## intermetallic WNbCo6 in P-6m2, 20 GPa
LAK results
calculated bandgap energy: 0.00 eV

## niobium sulfide NbS2 in P6_3/mmc, cell parameters taken from NbSe2
r²SCAN+D3(BJ) results
calculated bandgap energy: 0.00 eV
experiment: unstrained NbS2 (2H, P63/mmc): band gap = 0 eV (a metal, no gap)

## Co1 O4 Sb1 in I-4m2, +0.8% (100) biaxial strain
PBE results
calculated bandgap energy: 0.00 eV

## Bi1 Sb1 Te3 in R3m
PBE+D3 results
remark: doubtful: the gap is so narrow that the bands may be crossed or inverted
calculated bandgap energy: 0.07 eV